According to r2SCAN meta-GGA, tetragonal Mn2NbHf in P4/mmm has a mean atomic spin moment of manganese including its induced spin density of 3.07 μB.

According to r2SCAN+rVV10 shifted to the HSE06 gap, tetragonal CdMgRb2As2 in P-4m2 has an ordinary refractive index at 589 nm of 3.11 and a refractive index at 589 nm for light polarized along c of 3.07.

According to r2SCAN meta-GGA, hexagonal Ga2MnTa6 in P-62m has a resistivity × MFP, worst axis of 44.7 ×10⁻¹⁶ Ω m².

According to r2SCAN meta-GGA, monoclinic Pt5Pd5Hf2 in C2/m has a bandwidth of hyperbolic dispersion of 0.00 eV and an average imaginary part of the interband relative permittivity (800–2500 nm) of 45.